First-principles data

- MgO6V2 (C2/m, monoclinic): PBEsol Voigt–Reuss–Hill shear modulus 27.10 GPa, isotropic Young's modulus in the Voigt–Reuss–Hill (VRH) scheme 65.92 GPa, Voigt-Reuss-Hill Poisson ratio ν_VRH 0.216, vL (polycrystal) 4.902 km/s, transverse wave speed cT in a polycrystalline solid 2.949 km/s
- GaN3Zr4 (Pm-3m, cubic): MACE-MPA-0 (machine-learned potential) Voigt–Reuss–Hill shear modulus 111.7 GPa, isotropic Young's modulus in the Voigt–Reuss–Hill (VRH) scheme 277.1 GPa, elastic constant C11 393.4 GPa, elastic constant C12 70.79 GPa, elastic constant C44 86.97 GPa, Voigt-Reuss-Hill Poisson ratio ν_VRH 0.241